Computed values

crystal	symmetry	method	per-atom electron population of the occupied Ta(5d) states	mean energy of the filled tantalum 5d states measured from the valence band edge [eV]	per-atom electron population of the occupied O(2p) states	mean energy of the filled oxygen 2p states measured from the valence band edge [eV]
Ta2Co2LaSr3O12	Pm	r²SCAN+U	2.4	-4.61	5.1	-3.10